Calculated properties

α-cristobalite SiO2(101) surface with 4.9 single silanol groups per nm², Sn atom (in C4H12N2Sn; bonded to 2 N, and to O of the surface) of the adsorbed product of the step O-Sn(NMe2)3* + H → O-Sn(NMe2)2* + HNMe2 (earlier: Sn(NMe2)4 binds at O-H and loses NMe2 as HNMe2), surface concentration Γ = 0.61 nm⁻² / PBEsol ΔSCF on r²SCAN+rVV10 geometries (remark: its lab check passed, but had no case like this; its calibration, in a metal, may not carry over; the product may have lower forms) / core-level Sn 3d5/2 binding energy (from the vacuum level of the adsorbate-free surface, calibrated to one measured line): 491.78 eV
amorphous InGaZnO4 with 6.9 OH per nm², Sn atom (bonded to 4 N, and to O of the surface) of intact adsorbed Sn(NMe2)4, coverage 0.86 per nm² / r²SCAN ΔSCF on r²SCAN+rVV10 geometries (remark: its lab check passed, but had no case like this; one small patch, and a learned potential made the glass; the surface is metastable, as it has a lower form; its calibration, in a metal, may not carry over; at best metastable, as a reacted form is lower) / core-level Sn 3d5/2 binding energy (from the vacuum level of the adsorbate-free surface, calibrated to one measured line): 491.83 eV
clean (110) surface of molybdenum, Sn atom (bonded to 4 Mo of the surface) of reacted SnCl4 (split into Sn (on Mo) and 4 × Cl (on Mo)), surface concentration Γ = 0.89 nm⁻² / PBEsol ΔSCF on r²SCAN+rVV10 geometries (remark: its lab check passed, but had no case like this; its calibration, in a metal, may not carry over; other products may be lower) / core-level Sn 3d5/2 binding energy (from the Fermi level, calibrated to one measured line): 484.19 eV
clean (111) surface of rhodium, Sn atom (in C6H18N3Sn; bonded to 3 N, and to Rh of the surface) of reacted Sn(NMe2)4 (split into C6H18N3Sn (on Rh) and C2H6N (on Rh)), surface concentration Γ = 1.01 nm⁻² / r²SCAN ΔSCF on r²SCAN+rVV10 geometries (remark: its lab check passed, but had no case like this; its calibration, in a metal, may not carry over; other products may be lower) / core-level Sn 3d5/2 binding energy (from the Fermi level, calibrated to one measured line): 485.64 eV
gaseous tin dichloride (SnCl2), Sn atom (bonded to 2 Cl), free molecule / RPBE ΔSCF on r²SCAN+rVV10 geometries (remark: its calibration, in a metal, may not carry over) / core-level Sn 3d5/2 binding energy (from the vacuum level, calibrated to one measured line): 493.96 eV
clean RuAl(110) slab, Sn atom (bonded to 3 Cl, and to Ru of the surface) of intact adsorbed SnCl4, surface concentration Γ = 1.00 nm⁻² / r²SCAN ΔSCF on r²SCAN+rVV10 geometries (remark: its lab check passed, but had no case like this; partly dissociated, with a bond stretched by over 18%; its calibration, in a metal, may not carry over; at best metastable, as a reacted form is lower) / core-level Sn 3d5/2 binding energy (from the Fermi level, calibrated to one measured line): 485.88 eV
gaseous bis(acetylacetonato)tin (Sn(acac)2), Sn atom (bonded to 4 O), free molecule / RPBE ΔSCF on r²SCAN+rVV10 geometries (remark: its calibration, in a metal, may not carry over) / core-level Sn 3d5/2 binding energy (from the vacuum level, calibrated to one measured line): 491.72 eV
gaseous (tert-butyl)tris(dimethylamido)tin (Sn(tBu)(NMe2)3), Sn atom (bonded to 3 N and C), free molecule / r²SCAN ΔSCF on r²SCAN+rVV10 geometries (remark: its calibration, in a metal, may not carry over) / core-level Sn 3d5/2 binding energy (from the vacuum level, calibrated to one measured line): 491.23 eV